Calculated properties

compound  space group  system  functional  remark  result
tetragonal perovskite BaTiO3  -  lithium substitutional on titanium, in the growth that favours it most, with chemical potentials relative to the elements of -2.54 eV for Li and -8.88 eV for Ti  r2SCAN with HSE06 band edges  the perfect host is probably unstable at 0 K; not checked against measurements  ΔE_f(q = +1) with the Fermi energy at the VBM 3.06 eV; ΔE_f(q = 0) with the Fermi energy at the VBM 3.04 eV; ΔE_f(q = -3) with the Fermi energy at the VBM 5.04 eV; formation energy (E_F = E_g/2) 0.08 eV
MgZnSe2  P-4m2  manganese substitutional on magnesium, an ordered alloy, in the growth that favours it most, with chemical potentials relative to the elements of -1.79 eV for Mn and -2.75 eV for Mg  r2SCAN+rVV10 with HSE06 band edges  the defect may not keep this charge in a larger cell; not checked against measurements  ΔE_f(q = +2) with the Fermi energy at the VBM -0.20 eV; ΔE_f(q = -1) with the Fermi energy at the VBM 3.94 eV